Within RPBE ΔSCF on r²SCAN+rVV10 geometries, a Ge atom (bonded to 3 Cu of the surface) of reacted GeCl2 (split into Ge (on Cu) and 2 × Cl (on Cu)) on bare Cu(111) (coverage 1.14 per nm²) (remark: not checked against measurements; a 3p hole stands in for the 3d one; other products may be lower) is found to have a core-level Ge 3d5/2 binding-energy shift (relative to Ge bonded to 2 Cl in gaseous GeCl2, after adding the adsorbate-free surface's work function) of -5.27 eV.